DFT results

[the Bethe-Salpeter equation (on r2SCAN's bands)] ordered Rb₀.₂Li₀.₈F [I4₁/amd]: E_b^BSE (lowest singlet exciton) = 1.774 eV, energy offset ΔE of the lowest optically bright exciton from the lowest singlet state = 0.000 meV, energy difference ΔE between the first non-dark singlet state and the lowest singlet state = 0.000 meV, first bright exciton's total oscillator strength = 4.23 per nm³, lowest bright exciton oscillator strength for optimally polarised light = 12.7 per nm³, singlet–triplet energy gap ΔE_ST = 309.6 meV
[the Bethe-Salpeter equation (on r2SCAN's bands)] Re₂Hg₃O₈S₂ [C2/c]: E_b^BSE (lowest singlet exciton) = 1.456 eV, energy offset ΔE of the lowest optically bright exciton from the lowest singlet state = 538 meV, energy difference ΔE between the first non-dark singlet state and the lowest singlet state = 0.000 meV, first bright exciton's total oscillator strength = 0.14 per nm³, lowest bright exciton oscillator strength for optimally polarised light = 0.4 per nm³, singlet–triplet energy gap ΔE_ST = 442.2 meV
[the Bethe-Salpeter equation (on r2SCAN's bands)] VLi₃O₄ [Pmn2₁], gap: G0W0: E_b^BSE (lowest singlet exciton) = 2.835 eV, energy offset ΔE of the lowest optically bright exciton from the lowest singlet state = 328 meV, first bright exciton's total oscillator strength = 0.24 per nm³, lowest bright exciton oscillator strength for optimally polarised light = 0.7 per nm³, singlet–triplet energy gap ΔE_ST = 363.0 meV
[the Bethe-Salpeter equation (on r2SCAN's bands)] Mg(ClO₄)₂·4H₂O [C2/m]: E_b^BSE (lowest singlet exciton) = 2.358 eV, energy difference ΔE between the first non-dark singlet state and the lowest singlet state = 197 meV, singlet–triplet energy gap ΔE_ST = 700.2 meV
[the Bethe-Salpeter equation (on r2SCAN's bands)] c-Na₃PS₄: E_b^BSE (lowest singlet exciton) = 0.538 eV, singlet–triplet energy gap ΔE_ST = 250.3 meV
[the Bethe-Salpeter equation (on r2SCAN's bands)] HfMgF₆ [Fm3̄m]: E_b^BSE (lowest singlet exciton) = 3.632 eV, energy offset ΔE of the lowest optically bright exciton from the lowest singlet state = 743 meV, singlet–triplet energy gap ΔE_ST = 328.9 meV
[the Bethe-Salpeter equation (on r2SCAN's bands)] Ta₂LuKO₇ [I4̄m2]: E_b^BSE (lowest singlet exciton) = 0.435 eV, energy offset ΔE of the lowest optically bright exciton from the lowest singlet state = 0.000 meV
[the Bethe-Salpeter equation (on r2SCAN's bands)] TaTl₃O₄ [P2₁]: E_b^BSE (lowest singlet exciton) = 0.572 eV, energy offset ΔE of the lowest optically bright exciton from the lowest singlet state = 12 meV, energy difference ΔE between the first non-dark singlet state and the lowest singlet state = 12 meV, first bright exciton's total oscillator strength = 0.52 per nm³, lowest bright exciton oscillator strength for optimally polarised light = 1.5 per nm³, singlet–triplet energy gap ΔE_ST = 238.6 meV
[the Bethe-Salpeter equation (on r2SCAN's bands)] AuRbCl₂ [I4/mcm], gap: HSE06: E_b^BSE (lowest singlet exciton) = 1.233 eV, energy offset ΔE of the lowest optically bright exciton from the lowest singlet state = 618 meV, first bright exciton's total oscillator strength = 0.97 per nm³, lowest bright exciton oscillator strength for optimally polarised light = 2.9 per nm³, singlet–triplet energy gap ΔE_ST = 509.0 meV
[the Bethe-Salpeter equation (on r2SCAN's bands)] K2GeF6 [Fm-3m], gap: G0W0: E_b^BSE (lowest singlet exciton) = 2.805 eV, energy offset ΔE of the lowest optically bright exciton from the lowest singlet state = 815 meV, first bright exciton's total oscillator strength = 5.71 per nm³, lowest bright exciton oscillator strength for optimally polarised light = 5.7 per nm³, singlet–triplet energy gap ΔE_ST = 373.3 meV
[the Bethe-Salpeter equation (on r2SCAN's bands)] LuCN₂F [Pmmm]: E_b^BSE (lowest singlet exciton) = 1.114 eV, singlet–triplet energy gap ΔE_ST = 506.2 meV
[the Bethe-Salpeter equation (on r2SCAN's bands)] Hf₅Sc₂O₁₃ [P1], gap: HSE06: E_b^BSE (lowest singlet exciton) = 0.848 eV, energy offset ΔE of the lowest optically bright exciton from the lowest singlet state = 193 meV, first bright exciton's total oscillator strength = 0.24 per nm³, lowest bright exciton oscillator strength for optimally polarised light = 0.7 per nm³, singlet–triplet energy gap ΔE_ST = 36.1 meV
[the Bethe-Salpeter equation (on r2SCAN's bands)] HgCaO₂ [R3̄m]: E_b^BSE (lowest singlet exciton) = 0.869 eV, singlet–triplet energy gap ΔE_ST = 428.6 meV
[the Bethe-Salpeter equation (on r2SCAN's bands)] HgHfB₂O₆ [R3̄]: E_b^BSE (lowest singlet exciton) = 0.940 eV, singlet–triplet energy gap ΔE_ST = 623.0 meV
[the Bethe-Salpeter equation (on r2SCAN's bands)] Lu₂Ba₂O₅ [Pbam]: E_b^BSE (lowest singlet exciton) = 0.609 eV, energy offset ΔE of the lowest optically bright exciton from the lowest singlet state = 250 meV, energy difference ΔE between the first non-dark singlet state and the lowest singlet state = 27 meV, first bright exciton's total oscillator strength = 0.20 per nm³, lowest bright exciton oscillator strength for optimally polarised light = 0.6 per nm³, singlet–triplet energy gap ΔE_ST = 24.3 meV
[the Bethe-Salpeter equation (on r2SCAN's bands)] Tl2CdF4 [I4/mmm]: E_b^BSE (lowest singlet exciton) = 0.750 eV